Q: What does PBEsol give for the band of the antisymmetric Si-C stretch of CH3 bonded to Si (mixed with the rock of CH3 bonded to Si; 2 modes per cell) at the reacting site after the step N-H* + SiMe3Cl → N-SiMe3* + HCl on (0001)-oriented β-Si₃N₄ with 6.0 NH₂ and 6.0 NH surface species per nm² (slab model with a cell area of 1.5 nm²) (remark: the product may have lower forms)?
A: The avg. bond length (stretching bonds) is 1.878 Å.

Q: What does HSE06 on r2SCAN geometries give for an In atom (bonded to 7 O; to 6 O without the defect; 2.68 Å from the defect) at interstitial H (charge -1; as a hydroxyl; nearest metals Ga at 2.6 Å, In at 2.7 Å, Ga at 2.8 Å, Ga at 3.1 Å and Ga at 3.2 Å) in amorphous ternary oxide containing indium and gallium in a mole ratio of 1 to 5 (remark: such values missed their lab check, which had only other elements; a learned potential made the glass; metals trap two of the electrons, and in HSE06 such forms are almost never as stable as charge +1; includes a lasting rearrangement of the glass; the sign means little, as η is near 1)?
A: The ¹¹⁵In nuclear quadrupole coupling constant (C_Q) is 154 MHz.

Q: What does rev-vdW-DF2//r2SCAN+rVV10 give for the removal of one surface atom as Rh(g) on Rh(111) slab, initially bare, with F surface coverage of 12.1 atoms per square nanometre (in-plane supercell area: 0.75 nm2) (remark: not checked against measurements; a rebuilt layer, which a real surface needn't reach; an upper bound; r2SCAN+rVV10's magnetism here may be an artefact)?
A: The minimum removal energy over the sites sampled, any ligands coming from the surface is 6.42 eV.

Task: estimate the HSE06 result for an interstitial hydrogen atom complexed with a gallium vacancy (Hᵢ–V_Ga) in 3C-GaP (charge -1, spin 1/2, about Cs symmetry, nucleus: Ga with 4 P at 2.34 to 2.39 Å, 5.83 Å from the atom with the most spin, mean of 2 alike).
Answer: ∫(ρ↑ − ρ↓) dV over the atom's Voronoi cell 0.013 electrons, s contribution to the site's PAW-sphere spin magnetisation 0.002 electrons, PAW-sphere p spin population of the atom 0.009 electrons and Nd↑ − Nd↓ in the atom's PAW sphere 0.002 electrons

Task: estimate the r2SCAN+rVV10 result for a T-phase (P4mm) PbZr₀.₅Ti₀.₅O₃ (001) layer between two grounded Ir (001) contacts (16 cation planes thick, ending in (Zr,Ti)O2 below and PbO above, ordered alloy, fcc Ir strained to fit the film, abrupt single-domain model, polarized away from the top interface, at the interface that the polarization points away from) (remark: not checked against measurements).
Answer: film–electrode spacing, measured from the outermost cations to the first electrode plane 2.60 Å, vertical buckling in the electrode's terminating layer at the interface 0.19 Å, areal charge density σ of the nearer electrode half from Bader analysis 1.13 e/nm², mean Bader charge on the outermost oxygen atoms of the film -1.10 e and largest outward offset of the film's O from its terminal cation layer 0.60 Å

Task: estimate the r²SCAN result for an O atom (bonded to 2 In and 1 Ga; 2.86 Å from the defect) at interstitial H (charge -1; as a hydroxyl; nearest metals In at 2.4 Å, In at 2.7 Å, In at 2.7 Å, In at 3.0 Å and Ga at 3.2 Å) in amorphous In-Ga-Zn oxide (In:Ga:Zn = 3:1:1) (remark: such values missed their lab check; a learned potential made the glass; the structure isn't a minimum in HSE06; it may ionize in a larger cell; metals trap two of the electrons, and in HSE06 such forms are almost never as stable as charge +1; the sign means little, as η is near 1).
Answer: ¹⁷O quadrupolar coupling constant C_Q -4.49 MHz and electric field gradient asymmetry parameter 0.90

Task: estimate the PBE0-D3(BJ) on r2SCAN+rVV10 geometries result for the reaction Si-O + H2 → Si-H + H-O of one molecule with one Si-O bond in amorphous phase of La₂Si₂O₇ (for one 1.63 Å Si–O bond chosen for a low-energy transition state, attacked Si bonded to 4 O, leaving O bonded to 1 Si and 2 La at 99° and 124° to that bond) (remark: a learned potential made the glass).
Answer: calculated Eg (Γ point, unreacted cell without the molecule) 6.59 eV, calculated Γ-point band gap of the supercell in the pre-reaction complex 6.50 eV and calculated zone-centre energy gap of the cell at the product geometry 6.73 eV

Task: estimate the TASK result for the O interstitial near the amorphous HfO₂/monolayer MoS₂ interface (0.1 Å into the monolayer MoS2 from interface 1, bonded to 1 S at charge 0, bonded to 1 H + 1 Hf at charge -2) (remark: one site in one model; one charge is only metastable; the same calculation in HSE06 missed its lab check).
Answer: defect level (0/-1) above the valence band edge of monolayer MoS₂ 1.96 eV

Q: What does r2SCAN with half a core hole give for an O atom (of a hydroxyl; neighbours Ga at 1.93 Å (which has 5 O), In at 2.30 Å (6 O); H at 0.967 Å; 0.97 Å from the defect) at interstitial H (charge +1; as a hydroxyl; nearest metals Ga at 2.4 Å, In at 2.8 Å, Ga at 2.8 Å, Ga at 3.0 Å and In at 3.1 Å) in amorphous In-Ga-Zn oxide (In:Ga:Zn = 1:4:1) (1 eV broadening, energy scale calibrated to ZnO's measured peak) (remark: such values missed their lab check; a learned potential made the glass)?
A: The O K-edge absorption threshold (taken at a cross-section of 0.25 Mb) is 533.89 eV, the absorption-weighted mean photon energy ⟨E⟩ at the O K edge from 528 to 548 eV is 539.90 eV, the oxygen K-edge absorption peak energy (1st of 4 peaks) is 536.3 eV, the position of the 2nd of 4 oxygen K-edge absorption peaks is 538.2 eV, the O K-edge XANES peak position (peak 3 of 4) is 540.0 eV and the photon energy of the 4th of 4 absorption maxima at the oxygen K edge is 546.7 eV.

Task: estimate the HSE06 result for Au on Bi's site in Aurivillius-phase SrBi2Ta2O9 (space group Cmc21).
Answer: dNN(Au–O) at q = +4 1.94 Å, gold displacement from the lattice site in the +4 charge state 0.92 Å, dNN(Au–O) at q = +3 1.93 Å, gold displacement from the lattice site in the +3 charge state 0.88 Å, dNN(Au–O) at q = +2 1.97 Å and gold displacement from the lattice site in the +2 charge state 0.77 Å

Task: estimate the HSE06 on r2SCAN+rVV10 geometries result for Ti-doped Pbcn HfO₂ (6.25 cat.% Ti) (in-plane lattice fixed to the polar phase's (001) plane at +1% biaxial strain, most stable orientation of this phase, one Hf₃₀Ti₂O₆₄ special quasirandom structure) (remark: not checked against measurements).
Answer: calculated band gap Eg (counting any defect levels) 4.9 eV

Q: What does HSE06 give for an interstitial lithium atom complexed with nitrogen replacing oxygen (Liᵢ–N_O) in m-HfO₂ (charge +1, spin 1/2, on the O site with 3 Hf at a mean 2.08 Å, about C1 symmetry, nucleus: O with 3 Hf at 2.05 to 2.14 Å, 2.81 Å from the atom with the most spin) (remark: this charge is never the stable one)?
A: The PAW-sphere p spin population of the atom is 0.026 electrons.